At the SevenNet-l3i5 (machine-learned potential) level, BaV2PdO8 [P-3] (biaxial ε_∥ = -1%, (11-20) plane) shows an energy relative to the unstrained cell of 0.745 meV/atom and a mean in-plane stress, positive in tension of -0.787 GPa.
At the BEEF-vdW level, TlAsF6 [R-3] ((11-20) in-plane biaxial strain of +3%, no out-of-plane cell relaxation) shows an energy relative to the unstrained cell of 1.365 meV/atom and a mean in-plane stress, positive in tension of 0.935 GPa.
At the Tersoff (force field) level, GaAs [P42/mnm] (biaxial ε_∥ = +1.2%, (001) plane) shows an energy relative to the unstrained cell of 1.526 meV/atom and a mean in-plane stress, positive in tension of 0.847 GPa.
At the r2SCAN+rVV10 level, monoclinic WO3 [P21/c] (-2% uniaxial deformation along [100]) shows an energy relative to the unstrained cell of -0.767 meV/atom and a uniaxial stress, positive in tension of -3.231 GPa.
According to MACE-MPA-0 (machine-learned potential), Mn3ZnS2Te2 [Pm] (shear strain of +2.4% between the [001] and [010] directions) (remark: doubtful) has an energy relative to the unstrained cell of 0.443 meV/atom and a shear stress of 0.224 GPa.
According to SevenNet-l3i5 (machine-learned potential), L21 TiCo2Ga ((001) in-plane biaxial strain of +4.5%, no out-of-plane cell relaxation) has an energy relative to the unstrained cell of 49.63 meV/atom and a mean in-plane stress, positive in tension of 12.71 GPa.
According to DFT-PBEsol, MgGeP2 [I-42d] (+1.6% uniaxial strain along [001]) has an energy relative to the unstrained cell of 0.658 meV/atom and a uniaxial stress, positive in tension of 0.618 GPa.
At the DFT-r2SCAN level, zinc-blende MgSe [F-43m] (biaxial ε_∥ = -1.2%, (111) plane) shows an energy relative to the unstrained cell of 2.207 meV/atom and a mean in-plane stress, positive in tension of -1.133 GPa.